| Formula | Symmetry | Method | Remark | Density of states N(E) averaged over approximately E_F ± 0.4 eV [states/eV per atom] | Degree of spin polarisation around E_F [%] | Maximum site-projected spin moment [Bohr magnetons] |
|---|---|---|---|---|---|---|
| orthorhombic Au5Cr2Si | No. 55 | DFT-LDA | not the ground state | 0.470 | -0.01 | 3.571 |